Calculations on loss of a C atom from CCHCHCHC* to the Pt(111) surface, leaving CHCHCHC* + C* with harmonic transition-state theory on optB88-vdW//rev-vdW-DF2 (remark: the same calculation in rev-vdW-DF2 missed its lab check on barriers; the barrier may be too low, as DFT didn't follow the whole path) yield a log10 of the forward rate constant in s⁻¹ (200 °C) of -5.9, a log10 of the forward rate constant in s⁻¹ (300 °C) of -2.7, a log10 of the forward rate constant in s⁻¹ (400 °C) of -0.4 and a log10 of the backward rate constant in s⁻¹ (300 °C, per site at unit coverages) of 3.6.
With harmonic transition-state theory on RPBE//rev-vdW-DF2, we obtain for the reaction Ni(CH2CHCH2)(Cp)* → Ni(CH2CHCH2)* + (Cp)* on Si-terminated NiSi2(111) precovered with 5.2 CH2CHCH2 per nm² (supercell area of 1.15 nm²) (remark: the surface itself rearranges; the layer rearranges into a lower form than its reference; counts from the reactant's rearranged layer; the top may be too high, as its layer is in a higher form than the reactant's; the search may have missed a lower arrangement of the layer; a lower path may have been missed; only an estimate, as no saddle converged; may be too fast, as any rise to the separated fragments isn't counted; the reactant is unbound in this method, so this means little) a log10 of the forward rate constant in s⁻¹ (200 °C) of -41.3, a log10 of the forward rate constant in s⁻¹ (300 °C) of -31.8 and a log10 of the forward rate constant in s⁻¹ (400 °C) of -25.2.
Calculations on the reaction IrCp(CO)2* + O* → Ir(CO)2* + cyclo[CH(O)CHCHCHCH]* on Ir(111) precovered with 7.4 O per nm² (supercell area of 1.61 nm²) with harmonic transition-state theory on rev-vdW-DF2 (remark: this method missed its lab check on clean surfaces' barriers; the barrier may be far too high, as the path may not begin at the reactant's lowest pose; the barrier may be too low, as DFT didn't follow the whole path; a lower path may have been missed; DFT didn't follow the whole path; may be too fast, as any rise to the separated fragments isn't counted) yield a log10 of the forward rate constant in s⁻¹ (200 °C, per site at unit coverages) of -14.5, a log10 of the forward rate constant in s⁻¹ (300 °C, per site at unit coverages) of -9.7 and a log10 of the forward rate constant in s⁻¹ (400 °C, per site at unit coverages) of -6.3.
Calculations on the reaction Sc(MeCp)2* → Sc(MeCp)* + (MeCp)* on Sc/Si-terminated ScSi(010) (axes c < a < b) with harmonic transition-state theory on optB88-vdW//rev-vdW-DF2 (remark: the same calculation in rev-vdW-DF2 missed its lab check on barriers; a much lower path may exist; DFT didn't follow the whole path) yield a log10 of the forward rate constant in s⁻¹ (200 °C) of -2.0, a log10 of the forward rate constant in s⁻¹ (300 °C) of 0.6, a log10 of the forward rate constant in s⁻¹ (400 °C) of 2.5 and a log10 of the backward rate constant in s⁻¹ (300 °C, per site at unit coverages) of 7.2.
Calculations on SiHCl3(ad) → SiCl3(ad) + H(ad) on Ni/Si-terminated NiSi(111) precovered with 7.8 × 10¹⁴ Ni atoms/cm² (supercell area of 1.16 nm²) with harmonic transition-state theory on r²SCAN+rVV10//rev-vdW-DF2 (remark: the same calculation in rev-vdW-DF2 missed its lab check on clean surfaces' barriers; an adsorbed state may be short-lived; it may split as it lands; no saddle, as the path falls straight to the products; may be too fast, as any rise to the separated fragments isn't counted) yield a log10 of the forward rate constant in s⁻¹ (200 °C) of 11.5, a log10 of the forward rate constant in s⁻¹ (300 °C) of 11.7 and a log10 of the forward rate constant in s⁻¹ (400 °C) of 11.8.
Calculations on the reaction MoH2Cp2* → MoH2(cyclo[CCHCHCHCH])(Cp)* + H* on Si-terminated tetragonal MoSi2(112) precovered with 4.8 I per nm² (supercell area of 1.65 nm²) with harmonic transition-state theory on RPBE//rev-vdW-DF2 (remark: the surface itself rearranges; the layer rearranges into a higher form than its reference, and a lower one may exist; may be too fast, as any rise to the separated fragments isn't counted; the reactant is unbound in this method, so this means little) yield a log10 of the forward rate constant in s⁻¹ (200 °C) of 0.5, a log10 of the forward rate constant in s⁻¹ (300 °C) of 2.5 and a log10 of the forward rate constant in s⁻¹ (400 °C) of 4.0.
With harmonic transition-state theory on r²SCAN+rVV10//rev-vdW-DF2, we obtain for the decomposition of chemisorbed or physisorbed SiClCH3 to surface-bound SiCH3 and Cl on Si/Ti-terminated Ti5Si3(0001) (remark: the same calculation in rev-vdW-DF2 missed its lab check on barriers; run without spin, with rev-vdW-DF2's change with spin added; the program warned about an electronic state; the barrier may be too low, as DFT didn't follow the whole path; the saddle is mainly another motion than the bond's breaking) a log10 of the forward rate constant in s⁻¹ (200 °C) of 11.0, a log10 of the forward rate constant in s⁻¹ (300 °C) of 11.5, a log10 of the forward rate constant in s⁻¹ (400 °C) of 11.8 and a log10 of the backward rate constant in s⁻¹ (300 °C, per site at unit coverages) of 1.5.
With harmonic transition-state theory on RPBE//rev-vdW-DF2, we obtain for the reaction AlFI* → AlF* + I* on Al-terminated NiAl(100) (remark: the saddle is mainly another motion than the bond's breaking) a log10 of the forward rate constant in s⁻¹ (200 °C) of 11.9, a log10 of the forward rate constant in s⁻¹ (300 °C) of 12.0, a log10 of the forward rate constant in s⁻¹ (400 °C) of 12.0 and a log10 of the backward rate constant in s⁻¹ (300 °C, per site at unit coverages) of 5.8.
Calculations on the surface step AlH(dmap)* → AlH* + dmap* on the Ni(111) surface (dmap: 1-dimethylamino-2-propoxide) with harmonic transition-state theory on optB88-vdW//rev-vdW-DF2 (remark: the same calculation in rev-vdW-DF2 missed its lab check on barriers; DFT didn't follow the whole path) yield a log10 of the forward rate constant in s⁻¹ (200 °C) of 9.1, a log10 of the forward rate constant in s⁻¹ (300 °C) of 9.8, a log10 of the forward rate constant in s⁻¹ (400 °C) of 10.3 and a log10 of the backward rate constant in s⁻¹ (300 °C, per site at unit coverages) of 7.3.
With harmonic transition-state theory on r²SCAN+rVV10//rev-vdW-DF2, we obtain for (CH3)3CNH2(a) → CH3C(CH2)(CH3)NH2(a) + H(a) on the Mo(110) surface with a preadsorbed oxygen density of 10.7 atoms/nm² (supercell area of 1.12 nm²) (remark: the same calculation in rev-vdW-DF2 missed its lab check on clean surfaces' barriers; the layer has a lower arrangement that the search missed; the layer rearranges into a higher form than its reference, and a lower one may exist; may be too fast, as any rise to the separated fragments isn't counted) a log10 of the forward rate constant in s⁻¹ (200 °C) of 3.2, a log10 of the forward rate constant in s⁻¹ (300 °C) of 4.8 and a log10 of the forward rate constant in s⁻¹ (400 °C) of 5.9.
With harmonic transition-state theory on r²SCAN+rVV10//rev-vdW-DF2, we obtain for N2O* → N2* + O* on Ru(0001) at a p-cymene precoverage of 0.6 nm⁻² (1.59 nm² cell, cymene: p-cymene) (remark: the same calculation in rev-vdW-DF2 missed its lab check on clean surfaces' barriers) a log10 of the forward rate constant in s⁻¹ (200 °C) of 11.2, a log10 of the forward rate constant in s⁻¹ (300 °C) of 11.5, a log10 of the forward rate constant in s⁻¹ (400 °C) of 11.7 and a log10 of the backward rate constant in s⁻¹ (300 °C, per site at unit coverages) of -15.3.
Calculations on the reaction Ti(N(CH3)2)2Cl2* + SiH3* → Ti(N(CH3)2)2Cl* + SiH3Cl* on Si-terminated C49-TiSi2(021) (axes a < c < b) with harmonic transition-state theory on rev-vdW-DF2 (remark: this method missed its lab check on barriers) yield a log10 of the forward rate constant in s⁻¹ (200 °C, per site at unit coverages) of 1.5, a log10 of the forward rate constant in s⁻¹ (300 °C, per site at unit coverages) of 3.5, a log10 of the forward rate constant in s⁻¹ (400 °C, per site at unit coverages) of 4.8 and a log10 of the backward rate constant in s⁻¹ (300 °C, per site at unit coverages) of 10.7.
Calculations on the reaction Hf(N(CH3)2)2Cp(NH)* + H* → Hf(N(CH3)2)Cp(NH)* + HN(CH3)2* on Hf/N-terminated HfN(100) with harmonic transition-state theory on rev-vdW-DF2 (remark: this method missed its lab check on barriers; the barrier may be far too high, as the path may not begin at the reactant's lowest pose) yield a log10 of the forward rate constant in s⁻¹ (200 °C, per site at unit coverages) of -6.6, a log10 of the forward rate constant in s⁻¹ (300 °C, per site at unit coverages) of -3.2, a log10 of the forward rate constant in s⁻¹ (400 °C, per site at unit coverages) of -0.7 and a log10 of the backward rate constant in s⁻¹ (300 °C, per site at unit coverages) of -1.3.
With harmonic transition-state theory on optB88-vdW//rev-vdW-DF2, we obtain for splitting of chemisorbed SiF2I into adsorbed SiFI and a fluorine adatom on Si-terminated Mo5Si3(110) (remark: the same calculation in rev-vdW-DF2 missed its lab check on barriers) a log10 of the forward rate constant in s⁻¹ (200 °C) of 6.4, a log10 of the forward rate constant in s⁻¹ (300 °C) of 7.5, a log10 of the forward rate constant in s⁻¹ (400 °C) of 8.3 and a log10 of the backward rate constant in s⁻¹ (300 °C, per site at unit coverages) of 7.7.
Calculations on the decomposition of chemisorbed or physisorbed CH3 to surface-bound CH2 and H on Co/Si-terminated CoSi2(110) with harmonic transition-state theory on r²SCAN+rVV10//rev-vdW-DF2 (remark: the same calculation in rev-vdW-DF2 missed its lab check on barriers) yield a log10 of the forward rate constant in s⁻¹ (200 °C) of 7.8, a log10 of the forward rate constant in s⁻¹ (300 °C) of 8.6, a log10 of the forward rate constant in s⁻¹ (400 °C) of 9.2 and a log10 of the backward rate constant in s⁻¹ (300 °C, per site at unit coverages) of 6.7.
Calculations on bond cleavage in HCOOH* to yield COOH* and H* on Rh(211) with an acetylacetonate adlayer of 1.7 ligands nm⁻² (1.78 nm² cell, acac: acetylacetonate) with harmonic transition-state theory on optB88-vdW//rev-vdW-DF2 (remark: the same calculation in rev-vdW-DF2 missed its lab check on clean surfaces' barriers; no saddle, as the path falls straight to the products) yield a log10 of the forward rate constant in s⁻¹ (200 °C) of 10.0, a log10 of the forward rate constant in s⁻¹ (300 °C) of 10.4, a log10 of the forward rate constant in s⁻¹ (400 °C) of 10.7 and a log10 of the backward rate constant in s⁻¹ (300 °C, per site at unit coverages) of 2.8.
Calculations on CH2C(C)CH* → CH2CC* + CH* on aluminum-terminated D0₂₃-phase ZrAl3(110) with harmonic transition-state theory on RPBE//rev-vdW-DF2 yield a log10 of the forward rate constant in s⁻¹ (200 °C) of -2.1, a log10 of the forward rate constant in s⁻¹ (300 °C) of 0.7, a log10 of the forward rate constant in s⁻¹ (400 °C) of 2.7 and a log10 of the backward rate constant in s⁻¹ (300 °C, per site at unit coverages) of 3.6.
Calculations on AlCl3I(ads) → AlCl2I(ads) + Cl(ads) on Al/Cu-terminated η2-CuAl(001) in the b < c < a axis setting with harmonic transition-state theory on rev-vdW-DF2 (remark: this method missed its lab check on barriers) yield a log10 of the forward rate constant in s⁻¹ (200 °C) of 12.4, a log10 of the forward rate constant in s⁻¹ (300 °C) of 12.4, a log10 of the forward rate constant in s⁻¹ (400 °C) of 12.4 and a log10 of the backward rate constant in s⁻¹ (300 °C, per site at unit coverages) of 10.4.
With harmonic transition-state theory on RPBE//rev-vdW-DF2, we obtain for the reaction Sc(CH3)Cp2* → ScCp2* + CH3* on Al/Sc-terminated Al3Sc(111) (remark: an adsorbate's ring lies on the surface, and has nearly left its metal) a log10 of the forward rate constant in s⁻¹ (200 °C) of 11.7, a log10 of the forward rate constant in s⁻¹ (300 °C) of 12.0 and a log10 of the forward rate constant in s⁻¹ (400 °C) of 12.2.
Calculations on the reaction TaCl5* → TaCl4* + Cl* on Al-terminated Al3Ta(110) precovered with 4.3 I per nm² (1.4 nm² cell) with harmonic transition-state theory on rev-vdW-DF2 (remark: this method missed its lab check on clean surfaces' barriers) yield a log10 of the forward rate constant in s⁻¹ (200 °C) of 6.8, a log10 of the forward rate constant in s⁻¹ (300 °C) of 7.8 and a log10 of the forward rate constant in s⁻¹ (400 °C) of 8.6.
Calculations on the reaction SiH3CH3* → SiH2CH3* + H* on Si-terminated PtSi(011) (axes b < a < c) precovered with 3.8 CH3 per nm² (supercell area of 1.58 nm²) with harmonic transition-state theory on optB88-vdW//rev-vdW-DF2 (remark: the same calculation in rev-vdW-DF2 missed its lab check on clean surfaces' barriers) yield a log10 of the forward rate constant in s⁻¹ (200 °C) of 5.4, a log10 of the forward rate constant in s⁻¹ (300 °C) of 6.5, a log10 of the forward rate constant in s⁻¹ (400 °C) of 7.2, a log10 of the backward rate constant in s⁻¹ (300 °C, per site at unit coverages) of -2.7 and a log10 of the reaction probability per collision from the gas (300 °C, if the layer doesn't block it) of -4.9.
With harmonic transition-state theory on optB88-vdW//rev-vdW-DF2, we obtain for the reaction SiN(CH3)2* + H* → HN(CH3)2* + Si* on Si-terminated HfSi(210) (axes b < c < a) (remark: the same calculation in rev-vdW-DF2 missed its lab check on barriers) a log10 of the forward rate constant in s⁻¹ (200 °C, per site at unit coverages) of -3.8, a log10 of the forward rate constant in s⁻¹ (300 °C, per site at unit coverages) of -0.8, a log10 of the forward rate constant in s⁻¹ (400 °C, per site at unit coverages) of 1.4 and a log10 of the backward rate constant in s⁻¹ (300 °C, per site at unit coverages) of -0.7.